Calculations on the Cl_O defect in a-In-Ga-Zn-O with a cation ratio of In:Ga:Zn = 1:3:2 with DFT (r2SCAN) (remark: a learned potential made the glass; not checked against measurements; some of its traps are shallow in r2SCAN, and may ionise in a larger cell) yield a standard deviation over sites of the Fermi level at which charge states +1 and -1 have equal formation energy of 0.28 eV.
With DD-PBE0, we obtain for interstitial O in amorphous In-Ga-Zn oxide (In:Ga:Zn = 1:1:2) (remark: a learned potential made the glass; not checked against measurements, and a related check on crystals missed) a standard deviation over sites of the Fermi level at which charge states 0 and -2 have equal formation energy of 0.24 eV and a width (standard deviation) of the distribution over sites of VBM-referenced (0/-2) transition levels of 0.28 eV.